Task: estimate the DFT (r2SCAN) result for Zr16NiAs15 (space group Im-3m).
Answer: calculated density 6.79 g/cm^3, formation energy with respect to competing phases 57 meV/atom, energy of cohesion 5.56 eV/atom and DOS at the Fermi level 0.47 per eV per atom

Task: estimate the r2SCAN+U result for K3MnV2O8 (space group C2/m).
Answer: E_form -2.34 eV/atom

Q: What does DFT (r2SCAN) give for FeNiCuGe2 (space group Pmma)?
A: The magnetization M is 0.00 μB per atom.

Q: What does RPBE give for the (001) facet of HfNb2Re (space group Immm)?
A: The RPBE-calculated hydrogen adsorption energy ΔE_H* is -0.935 eV.

Q: What does r2SCAN+rVV10 give for the (201) surface of SrTa2O6 (space group Pnma)?
A: The specific surface energy is 1.16 J/m2.

Q: What does DFT (r2SCAN) give for TcPd2 (space group Immm)?
A: The atomic volume is 14.6 Å^3/atom.

Q: What does DFT (r2SCAN) give for the (010) facet of NaAg7Cd16Ga8S32 (space group Cm)?
A: The specific surface energy is 0.47 J/m2.

Q: What does DFT (r2SCAN) give for the (10-11) surface of SrRu2O6 (space group P-31m)?
A: The specific surface energy is 0.88 J/m2.